First-principles data

Within hybrid DFT (HSE06), the In(Ga)–C(Ga) pair in GaN is found to have a magnetic moment (q = +2) of 1 μB, a magnetic moment (q = +1) of 0 μB and a magnetic moment (q = 0) of 1 μB.
The (100) face of K2AlF5 (#123) (outermost layer half a layer of K, subsurface 2 F, from the bulk band edges) was studied in hybrid DFT (HSE06), where its ionization potential (IP) equals 7.17 eV.
Within DFT (r2SCAN), the Cs_Pb + Pb_Cs antisite pair in CsPb (#142) (charge: 0) (remark: ends as another defect, in which an exchanged atom lies far from the site that it was given) is found to have a formation energy of a pair of neighbouring anti-site defects of 2.17 eV.
Within r2SCAN+rVV10 on a learned potential's paths, bromine interstitial migration in SnBr2 (#62) (ion charge: -1, path: the easiest that leads in all three directions) is found to have an activation energy for migration in all three dimensions of 0.59 eV.
Within DFT (r2SCAN), the (001) face of TaW7 (#123) (outermost layer half a layer of TaW, subsurface 2 W) is found to have a work function Φ of 3.73 eV.
Within r2SCAN with HSE06 band edges, a Zn(Ga) center in AgZn2GaO4 (#121) is found to have an unpaired electron number in the q = 0 state of 1 and an unpaired electron number in the q = -1 state of 0.00.
The N(O)–B(Si) pair in zircon-type HfSiO4 was studied in PBE0 (remark: B_Si–N_O(+1) has rearranged away from the named sites), where its binding energy Eb (B(Si)^0 + N(O)^+ -> (B(Si)-N(O))^+, positive means attraction) equals 2.98 eV.
Within r2SCAN+rVV10 with HSE06 band edges, a Si(Ga) center in Cu3Ga3Te4Se2 (#5) (4c site at fractional coordinates (0.12, 1.0, 0.86), growth optimized for forming this defect) is found to have an E_form (EF at midgap) of 0.79 eV.
A S(i) center in Ba2SeS (#166) (in the growth limit that most favours this defect) was studied in r2SCAN+rVV10 with HSE06 band edges (remark: further charges may be stable), where its E_form (EF at midgap) equals 1.07 eV.
A H(i) center in LaZnPO (#129) was studied in hybrid DFT (HSE06), where its transition level ε(+/−) measured from the VBM equals 1.26 eV and its transition level ε(+/−) measured down from the CBM equals 0.17 eV.
Within r2SCAN+rVV10 with HSE06 band edges, Sr5Al2Sb6 (#62) is found to have a p-type pinning level above the valence band edge of -0.20 eV and an n-type doping limit (E_CBM − EF) of 0.16 eV.
Within DFT (r2SCAN), the (101) face of marcasite-type FeSe2 (#58) (outermost layer Se, subsurface Fe) is found to have a surface formation energy of 0.80 J/m2.
Sulfur interstitial migration in CdBeS2 (#26) (path: the easiest) was studied in r2SCAN on a learned potential's paths, where its migration barrier equals 0.61 eV.
A V(Si) center in Mg3Si6P8 (#212) was studied in r2SCAN with HSE06 band edges (remark: further charges may be stable), where its transition level ε(2+/+) measured from the VBM equals 0.39 eV, its transition level ε(2+/+) measured down from the CBM equals 2.30 eV, its transition level ε(+/0) measured from the VBM equals 0.81 eV, its transition level ε(+/0) measured down from the CBM equals 1.87 eV, its transition level ε(0/2−) measured from the VBM equals 2.05 eV and its transition level ε(0/2−) measured down from the CBM equals 0.64 eV.
The (0001) face of SrCd2As2 (#164) (outermost layer Cd, subsurface As, from the bulk band edges) was studied in r2SCAN+rVV10, where its ionization potential (IP) equals 4.25 eV.
Within r2SCAN with HSE06 band edges, a N(O) center in Li3NbO4 (#13) (4g (0.27, 0.39, 0.5), in the defect's most favourable growth limit) (remark: further charges may be stable) is found to have an E_form (EF at midgap) of 1.71 eV.
The (11-20) face of trigonal CsNO3 (outermost layer O, subsurface 2 O and Cs3N3O2, from the bulk band edges) was studied in hybrid DFT (HSE06), where its electron affinity equals 1.71 eV.
Within DFT (r2SCAN), the (110) face of CaAl4O7 (#15) (outermost layer O, subsurface Al, from the bulk band edges) is found to have an ionization potential (IP) of 6.47 eV.
A disordered solid solution of YMg0.233Au0.767 (#221) was studied in DFT (r2SCAN), where its formation enthalpy equals -0.74 eV atom⁻¹.
The (100) face of half-Heusler ScNiSb (#216) (outermost layer half a layer of Ni, subsurface ScSb, from the bulk band edges) was studied in hybrid DFT (HSE06), where its electron affinity equals 3.35 eV.
Within r2SCAN+rVV10 with HSE06 band edges, an In(Cd) center in CsCdBr3 (#194) (remark: further charges may be stable) is found to have a transition level ε(+/−) measured from the VBM of 2.69 eV and a transition level ε(+/−) measured down from the CBM of 1.43 eV.
Within r2SCAN with HSE06 band edges, Te vacancy in RhGeTe (Pbca) (remark: further charges may be stable) is found to have a zero-phonon line for hole capture in charge state +1 of 0.34 eV, a relaxation energy E_rel (hole capture, initial charge +1) of 0.06 eV, a luminescence peak if a centre of charge +1 captures a hole radiatively of 0.28 eV and a PL FWHM (300 K, hole capture, initial charge +1) of 0.13 eV.
Within DFT (r2SCAN), the (110) face of Zr5Si2Te (#140) (outermost layer 2 Zr, subsurface Si) is found to have a work function Φ of 3.26 eV.
A V(N) center in Sr2O(CN2) (#166) was studied in r2SCAN with HSE06 band edges (remark: further charges may be stable), where its unpaired electron number in the q = +1 state equals 0.00, its unpaired electron number in the q = 0 state equals 1, its unpaired electron number in the q = -1 state equals 0.00 and its unpaired electron number in the q = -3 state equals 0.00.